Calculated properties

## HfMn8Al3 (P3m1)
DFT-r2SCAN results
states at the Fermi level per eV per atom of its element (Hf 5d): 0.84
states at the Fermi level per eV per atom of its element (Mn 3d): 0.69
states at the Fermi level per eV per atom of its element (Al 3p): 0.23

## Y4FeAu (C2/c)
DFT-r2SCAN results
remark: metallic, and in good metals electrons carry most of the heat
bulk over shear modulus: 3.53
longitudinal sound speed: 3.22 km/s
transverse sound speed: 1.46 km/s
mean sound speed: 1.65 km/s
Debye temperature: 164 K
minimum lattice thermal conductivity: 0.38 W/(m K)

## YZr2Ga9 (P4/mmm)
DFT-r2SCAN results
remark: metallic, and in good metals electrons carry most of the heat
bulk over shear modulus: 2.36
longitudinal sound speed: 4.55 km/s
transverse sound speed: 2.37 km/s
mean sound speed: 2.65 km/s
Debye temperature: 303 K
minimum lattice thermal conductivity: 0.76 W/(m K)

## BiCrIrO6 (P42nm)
r2SCAN+U results
formation energy: -1.4 eV/atom